[revPBE] AgTiS₂ (R3m): DOS within ~0.2 eV of EF = 0.586 states/eV per atom, average Fermi velocity = 3.289 10⁵ m/s